Computed values

Formula; Space group; Case; Theory; Result
CuAgInSn; P3m1, no. 156; biaxially strained by +2% in the (10-10) plane; LDA; mean atomic volume 20.5 Å³/atom
Mn3Cu2TeO8; R-3m, no. 166; -; PBE+U; formation energy -1.56 eV/atom
Y2GeTiO6; R32; -; r²SCAN; hole effective mass (harmonic mean over directions) 2.325 m_0
WTi2Se6; C2/m, no. 12; -; r2SCAN+rVV10; formation energy -0.97 eV/atom